When RbCa$_2$Cl$_5$ (Immm) (at 1.5 GPa) is calculated with HSE, the calculated band-gap energy is 6.24 eV.

When Rh$_2$CuAl$_3$ (Cmmm) is calculated with DFT-LDA (remark: doubtful: it includes the strain energy of another functional's geometry), the E$_{form}$ is -0.79 eV/atom.

When ordered Cd$_{0.2}$Zn$_{0.8}$Se$_{0.8}$Te$_{0.2}$ (Imm2) is calculated with PBEsol+D3(BJ), the cell volume per atom is 23.7 Å³ per atom.

When PtZn$_2$Cu$_4$ (I4/mmm) is calculated with GGA-PBEsol, the K$_0$ is 149 GPa.

When Ba$_2$Mg$_3$In (R-3m) is calculated with HSE (remark: without LO-TO splitting), the highest-frequency Γ mode without LO–TO splitting is 211 cm^-1.

When MgHg$_6$Te$_7$ (R3m) (+1.6% uniaxial strain along [0001], other dimensions held) is calculated with r²SCAN, the E$_{strain}$ is 1.792 meV per atom and the uniaxial stress (+ tensile, − compressive) is 1.012 GPa.

We ran HSE on Cu6AsN (Fm-3m) and found that its cell volume per atom is 18.6 Å³ per atom.

We ran HSE on CrP2 (P63/mmc) and found that its calculated band-gap energy is 0.68 eV.